{"compound": "tetragonal Ga6LaPd", "space_group": "P4/mmm, #123", "system": "neutral palladium-on-gallium antisite (Pd_Ga) (next to 3 Ga and 2 Pd), 32-atom simulation cell", "method": "DFT (PBE)", "mean outward shift of the defect site's first shell of neighbours [Å]": 0.003, "largest shift of a host atom [Å]": 0.168}
{"compound": "Na2Re2AsP", "space_group": "P4mm", "system": "neutral Re vacancy, under +3% of biaxial strain in the (001) plane, 24-atom cell", "method": "DFT (PBE)", "mean outward shift of the defect site's first shell of neighbours [Å]": -0.006, "largest shift of a host atom [Å]": 0.191}
{"compound": "rhombohedral LuO2Rb", "space_group": "R-3m, #166", "system": "neutral vacancy on the oxygen sublattice (V_O), 28-atom simulation cell", "method": "r2SCAN meta-GGA", "mean outward shift of the defect site's first shell of neighbours [Å]": 0.051, "largest shift of a host atom [Å]": 0.065}
{"compound": "tetragonal AgGa2", "space_group": "P4/mmm, #123", "system": "neutral vacancy on the silver sublattice (V_Ag), 24-atom simulation cell", "method": "DFT (PBE)", "mean outward shift of the defect site's first shell of neighbours [Å]": -0.103, "largest shift of a host atom [Å]": 0.155}
{"compound": "trigonal AlBNP", "space_group": "P3m1, #156", "system": "neutral vacancy on the boron sublattice (V_B), 36-atom simulation cell", "method": "PBE+D3(BJ)", "mean outward shift of the defect site's first shell of neighbours [Å]": -0.068, "largest shift of a host atom [Å]": 0.405}
{"compound": "orthorhombic KOSY", "space_group": "Pmm2, #25", "system": "neutral vacancy on the potassium sublattice (V_K), 32-atom simulation cell", "method": "DFT (PBEsol)", "mean outward shift of the defect site's first shell of neighbours [Å]": 0.001, "largest shift of a host atom [Å]": 0.561}
{"compound": "monoclinic BiSbTe3", "space_group": "C2/m, #12", "system": "neutral tellurium-on-antimony antisite (Te_Sb), 30-atom simulation cell", "method": "PBE+D3(BJ)", "mean outward shift of the defect site's first shell of neighbours [Å]": 0.026, "largest shift of a host atom [Å]": 0.107}
{"compound": "cubic CsHg2", "space_group": "Fd-3m, #227", "system": "neutral vacancy on the cesium sublattice (V_Cs), 24-atom simulation cell", "method": "DFT (PBE)", "mean outward shift of the defect site's first shell of neighbours [Å]": 0.044, "largest shift of a host atom [Å]": 0.873}
{"compound": "monoclinic O2Si", "space_group": "C2, #5", "system": "neutral vacancy on the silicon sublattice (V_Si) (site 1 of 3), 24-atom simulation cell", "method": "DFT (PBEsol)", "mean outward shift of the defect site's first shell of neighbours [Å]": -0.095, "largest shift of a host atom [Å]": 0.798}
{"compound": "trigonal InLuPd", "space_group": "P31m, #157", "system": "neutral palladium-on-lutetium antisite (Pd_Lu), 27-atom simulation cell", "method": "r2SCAN meta-GGA", "mean outward shift of the defect site's first shell of neighbours [Å]": -0.079, "largest shift of a host atom [Å]": 0.401}
{"compound": "monoclinic GeSi11", "space_group": "Cm, #8", "system": "neutral germanium-on-silicon antisite (Ge_Si) (site 7 of 11), 36-atom simulation cell", "method": "DFT (PBE)", "mean outward shift of the defect site's first shell of neighbours [Å]": 0.042, "largest shift of a host atom [Å]": 0.045}
{"compound": "rhombohedral ordered Ga0.5Al0.5N", "space_group": "R-3m, #166", "system": "neutral vacancy on the aluminum sublattice (V_Al), 32-atom simulation cell", "method": "DFT (PBEsol)", "mean outward shift of the defect site's first shell of neighbours [Å]": 0.103, "largest shift of a host atom [Å]": 0.115}